First-principles data

According to PET-OMAD-S (machine-learned potential), a sheet of Sb4Se5S (remark: doubtful: the cell and its end members may not have kept one structure) has an energy of mixing from Sb2S3 and Sb2Se3 as such sheets of -1.039 meV/atom.